We ran HSE06 on a Tc-for-Al substitution (Tc_Al) in wurtzite aluminium nitride (space group P63mc) (charge +1, spin 1/2, about Cs symmetry, nucleus: Al with 4 N at 1.87 to 1.91 Å, 3.16 Å from the atom with the most spin, mean of 2 alike) (remark: the isotropic part lacks core polarization) and found that its isotropic hyperfine parameter a for ²⁷Al is 15.5 MHz and its b(²⁷Al) = (A∥ − A_iso)/2 is 1.72 MHz.